| Compound | Space group | System | Method | Remark | Interstitial Br–vacancy binding energy without zero-point correction (positive = attractive) [eV] | Br–vacancy binding energy (relative to interstitial Br, positive for attraction, with r2SCAN ZPE correction) [eV] |
|---|---|---|---|---|---|---|
| TiAlN2 | I41/amd | Br trapped at a vacancy of N, Br next to 3 Al and 3 Ti and 10 N | RPBE on rescaled r2SCAN geometries | not checked against measurements; the small cell strains the interstitial, raising its energy | 5.50 | 5.50 |